DFT results

Q: What does r2SCAN give for the (11-1) surface of PbBiO(AsO4) [C2/m] (ending in Pb over O, from the bulk band edges)?
A: The ionization energy is 5.16 eV.

Q: What does r2SCAN give for a (10$\bar{1}$0)-oriented surface of SnPt$_2$Y [P6$_3$/mmc, #194] (outermost layer half a layer of Sn, subsurface YPt$_2$)?
A: The tensile surface stress averaged over directions is 1.4 N/m.

Q: What does HSE06 give for a Fr interstitial in FrScSe$_2$O$_8$ [P$\bar{3}$, #147]?
A: The transition level above valence band (+1/-1) is 4.52 eV and the transition level below conduction band (+1/-1) is 1.70 eV.

Q: What does r2SCAN give for a neutral O vacancy in Mg14CdZnO16 [P4/mmm] (site 1a at 0 0 0, O-rich)?
A: The defect formation energy is 4.34 eV.

Task: estimate the r2SCAN+rVV10 with HSE06 band edges result for F on Se's site in Ag2SnSeS2 [Cmc21].
Answer: emission width at 300 K (hole capture at charge 0) 0.24 eV

Q: What does r2SCAN+rVV10 with HSE06 band edges give for Se replacing Te in Cs$_2$Te$_2$ [Pbam, #55]?
A: The unpaired electrons (charge 0) is 0.00, the unpaired electrons (charge -1) is 1 and the unpaired electrons (charge -2) is 0.00.

Task: estimate the r2SCAN with HSE06 band edges result for F replacing O in WZn$_2$O$_4$ [C2/c, #15] (site 8f at 0.15 0.29 0.68) (remark: further charges may be stable).
Answer: transition level above valence band (+1/0) 0.82 eV, transition level below conduction band (+1/0) 1.05 eV, transition level above valence band (0/-1) 1.01 eV and transition level below conduction band (0/-1) 0.86 eV

Q: What does r2SCAN+rVV10 with HSE06 band edges give for N on S's site in InSbS3 [Pnma] (site 4c at 0.31 0.25 0.21)?
A: The zero phonon line (electron capture at charge 0) is 1.72 eV, the relaxation energy (electron capture at charge 0) is 0.50 eV, the mean phonon energy (electron capture at charge 0) is 26 meV, the lower bound on the Huang Rhys factor (electron capture at charge 0) is 18.8, the classical barrier to nonradiative capture (electron capture at charge 0) is 0.75 eV and the emission peak if radiative (electron capture at charge 0) is 1.22 eV.

Q: What does r2SCAN with HSE06 band edges give for vanadium replacing Nb in NbSr$_2$N$_3$ [C2/c, #15] (remark: further charges may be stable)?
A: The emission width at 300 K (hole capture at charge -1) is 0.43 eV.

Task: estimate the r2SCAN with HSE06 band edges result for O vacancy in SrZnO2 [Pnma] (site 4c at 0.05 0.25 0.74, in the growth that favours it most) (remark: further charges may be stable).
Answer: formation energy with Fermi level at valence band top (charge +2) -2.90 eV, formation energy with Fermi level at valence band top (charge +1) -0.68 eV and formation energy with Fermi level at valence band top (charge 0) 1.75 eV

Task: estimate the r2SCAN+rVV10 result for a random alloy of (Bi$_{0.9335}$Ga$_{0.0665}$)$_2$Te$_3$ [R$\bar{3}$m, #166].
Answer: energy of formation -0.26 eV/atom

Q: What does r2SCAN+rVV10 give for ordered CuInTe$_{1.5}$S$_{0.5}$ [C2, #5]?
A: The volume is 27.4 Å³/atom.